{"compound": "clean W(110) surface", "system": "band of the wag of CH2 bonded to C and Ru (2 modes per cell) at the reacting site after the step Ru(dmbd)(CO)3 → Ru(dmbd)(CO)2* + CO* (dmbd = 2,3-dimethylbutadiene), 1.1 nm² per periodic cell", "method": "DFT-PBEsol", "remark": "such values missed their lab check in r2SCAN+rVV10; the product may have lower forms", "intensity-weighted ⟨ν̃_harm⟩ [cm-1]": 901}
{"compound": "substitutional As on an In site near the HfO2/InAs(001) interface with In-terminated InAs", "system": "3.5 Å into the InAs from interface 2, the lower cation-terminated (001) face of InAs against HfO2, at a site bonded to 4 As", "method": "hybrid DFT (HSE06)", "remark": "one site in one model", "net magnetic moment (spin only) in charge state +1 [μ_B]": 1, "d(As–As), shortest bond of the As atom, q = +1 [Å]": 2.532, "partial charge of the arsenic atom from intrinsic atomic orbitals, charge state +1 [e]": 0.25, "highest Hirshfeld atomic spin density, on As, q = +1 [μ_B]": 0.22}
{"compound": "GaAs", "space_group": "F-43m, No. 216", "system": "Ga-site Ti in the core of the 30° Ga-core Shockley partial, Burgers vector 1/6⟨112⟩, line along ⟨110⟩, glide plane (111), core structure: glide set, with its core atoms paired along the line, one defect per 16.0 Å of line", "method": "DFT (r2SCAN)", "shortest interatomic distance from Ti in the bulk crystal (charge state 0) [Å]": 2.51, "Lowdin charge of Ti, bulk defect in charge state 0 [e]": 0.92, "Hirshfeld magnetic moment of Ti in the bulk in charge state 0 [μ_B]": 0.88, "relaxation volume in the bulk, charge state 0 [Å³]": 5.9}
{"compound": "4H-SiC", "space_group": "P63mc, No. 186", "system": "silicon-fluorine pair (Si_{C}–F_{i}), 4H polytype, charge 0, spin 1/2, on the hexagonal site of C, about Cs symmetry, nucleus: F with 4 Si at 1.90 to 2.07 Å, part of the defect, 1.9 Å from the atom with the most spin", "method": "PBEsol on HSE06 geometries", "remark": "this charge is never the stable one; in a test radical the isotropic part was over 25% off the all-electron value", "isotropic ¹⁹F hyperfine coupling constant [MHz]": 260, "¹⁹F axial hyperfine parameter (A∥ − a_iso)/2 [MHz]": 129}
{"compound": "zinc-blende ZnS", "system": "nitrogen atom occupying a sulfur lattice site (NS), net magnetization 1 μB (q = +2), 0 μB (q = +1)", "method": "DFT (r2SCAN)", "remark": "it has rearranged away from the named sites; one charge would lose its carrier to a band; from an extrapolated curve; such values missed their lab check", "energy released on relaxing charge state +2 from the equilibrium geometry of charge state +1 to its own [eV]": 0.57, "HR factor, q = +2, starting at the q = +1 geometry": 39}
{"compound": "otherwise clean GaP(001)-2×4 with mixed dimers", "system": "reaction C2H5* + H* → C2H6(g) (recombinative desorption) at the two atoms of one dimer (Ga-C2H5 and P-H), 2.36 nm² cell", "method": "transition-state theory on r2SCAN+rVV10", "remark": "this method missed its lab check on barriers; a higher saddle may lie on the way; the surface rearranged as it relaxed", "log10 of the first-order rate constant for barrier crossing in 1/s at 400 °C": 1.9, "log10 of the first-order rate constant for barrier crossing in 1/s at 550 °C": 3.9, "log10 of the first-order rate constant for barrier crossing in 1/s at 700 °C": 5.3}
{"compound": "C", "space_group": "Fd-3m", "system": "As on C's site next to interstitial H, net spin 0 μB at charge +2 and 1 μB at charge +1", "method": "hybrid DFT (HSE06)", "remark": "the pair isn't bound at some charges", "(2+/+) defect level above the top of the valence band [eV]": 0.70, "(2+/+) defect level below the bottom of the conduction band [eV]": 4.60}
{"compound": "elementary step NH3(ads) + F(ads) → NH2(ads) + HF(ads) on tetragonal MoSi2(110) (Mo/Si termination)", "method": "rev-vdW-DF2", "stretched N-H bond length in the TS geometry (bond breaking) [Å]": 1.72, "H-F separation at the saddle point for the nascent bond [Å]": 0.99, "imaginary frequency of the transition state (magnitude, rigid slab) [cm-1]": 174, "Q_ads^TS (Bader, net) [e]": -0.76, "zero-point energy correction to the forward activation energy [eV]": -0.08}
{"compound": "a single Nb adatom on Rh(100)", "method": "transition-state theory on r2SCAN+rVV10", "remark": "this method missed its lab check on barriers; the adatom is metastable, as it's lower once it enters or rearranges the surface; the program warned about an electronic state", "per-path rate constant for hopping in the lowest-barrier direction at 25 °C [s⁻¹]": 1.3e-06, "per-path rate constant for hopping in the lowest-barrier direction at 100 °C [s⁻¹]": 0.0059, "per-path rate constant for hopping in the lowest-barrier direction at 250 °C [s⁻¹]": 90, "per-path rate constant for hopping in the lowest-barrier direction at 400 °C [s⁻¹]": 19000}
{"compound": "(V_N + F) near the interface of GaN(1-100) with overlying SiO2", "system": "within GaN, 0.5 Å from interface no. 1", "method": "DFT (r2SCAN)", "remark": "one site in one model; includes a wider rearrangement of the stack; not checked against measurements", "reaction energy ΔE of passivation by atom exchange with F2 molecules, for a Fermi level in the middle of the GaN band gap (ΔE < 0 if exothermic) [eV]": -3.47, "reaction energy for defect + HF → passivated defect + 1/2 H2 (negative if exothermic), Fermi level at midgap of GaN [eV]": -0.65}
{"compound": "(101) surface of α-cristobalite SiO2 with a single-silanol density of 4.9 nm⁻²", "system": "etch step (*O)3SiF + H2O(g) → (*O)2SiF(OH) + *OH (H2O breaking the Si-O back bond; biaxially strained by -4%), A_cell = 1.50 nm²", "method": "HSE06-D3(BJ)//r2SCAN+rVV10", "calculated band gap of the thin slab before the reaction step, including surface states [eV]": 7.91, "vacuum-aligned HOMO level of the starting slab [eV]": -9.23, "slab LUMO energy vs. vacuum before the reaction step [eV]": -1.33, "calculated transition-state bandgap of the thin slab with surface states [eV]": 7.81, "calculated post-reaction thin-slab bandgap (products adsorbed, surface states included) [eV]": 8.02}
{"compound": "O diffusion along the Σ5 (310)[001] symmetric tilt grain boundary in bcc Nb", "method": "RPBE", "remark": "the same calculation in r2SCAN missed its lab check", "diffusion barrier of interstitial O along [001] [eV]": 0.46, "diffusion barrier of interstitial O along [1-30] [eV]": 0.46}